Calculated properties

ωB97M-V//PBE0-D3(BJ) predicts that the gas-phase reaction Ge2H6 + HF → GeH2(GeH3)F + H2 (remark: not checked against measurements; the barrier from the reactants' complex may be much higher) has an activation enthalpy at 298 K (one step, from separated reactants) of 154.8 kJ/mol, a Gibbs energy of activation at 298 K and 1 bar (one step, from separated reactants) of 189 kJ/mol, a Gibbs energy of activation at 500 K and 1 bar (one step, from separated reactants) of 213 kJ/mol and a Gibbs energy of activation at 700 K and 1 bar (one step, from separated reactants) of 238 kJ/mol. r2SCAN ΔSCF on r2SCAN+rVV10 geometries gives a surface Ga atom (bonded to 3 O, and to N of the adsorbate; 1.9 Å below the adsorbate-free surface's top heavy atom) beside intact adsorbed Ta(NMe2)5 on bare amorphous InGaZnO4 (coverage 0.86 per nm²) (remark: its lab check passed, but had no case like this; one small patch, and a learned potential made the glass; partly dissociated, with a bond stretched by over 18%; at best metastable, as a reacted form is lower; a bond of the surface opens) a core-level Ga 2p3/2 binding-energy shift (relative to the substrate's own line) of -0.19 eV, an initial-state part of the Ga 2p3/2 shift (relative to the substrate's own line) of -0.14 eV and a final-state (screening) part of the Ga 2p3/2 shift (relative to the substrate's own line) of -0.05 eV. RPBE predicts that the Σ35 (513)[11-2] symmetric tilt grain boundary in fcc Au (remark: not checked against measurements) has a work of separation of 1.03 J/m². PBEsol on rescaled r2SCAN geometries gives a suspended (111)-oriented film, 0.67 nm in thickness, of cubic iridium [Fm-3m] (3 layers of atoms, upper face decorated with ordered chlorine adatoms (7.8 nm⁻²), J ∥ [10-1], T = 300 K) (remark: not checked against measurements; the adsorbed atoms are so close that they probably repel and overlap) a ballistic conductance per width (Fermi level shifted by -0.2 eV) of 13.7 G₀/nm, a ballistic conductance per width (Fermi level shifted by -0.1 eV) of 13.5 G₀/nm, a ballistic conductance per width (Fermi level shifted by +0.1 eV) of 13.6 G₀/nm and a ballistic conductance per width (Fermi level shifted by +0.2 eV) of 13.9 G₀/nm.